First-principles data

- PuLaLi2O2Se2 [P4mm, no. 99]: r2SCAN magnitude of the spin contribution to the plutonium magnetic moment in the presence of SOC 4.20 μ_B, net spin moment μ_S from a spin-orbit calculation 4.83 μB per formula unit